Q: What does DFT (PBEsol) give for orthorhombic ordered Hg0.75Zn0.25Se0.25Te0.75 [Pmm2]?
A: The shear modulus (Hill average) is 15.74 GPa, the Young's modulus (Hill average) is 42.39 GPa, the Poisson's ratio (Hill average) is 0.346, the longitudinal speed of sound in a polycrystal is 2.992 km/s, the transverse speed of sound in a polycrystal is 1.451 km/s and the elastic Debye temperature is 154.0 K.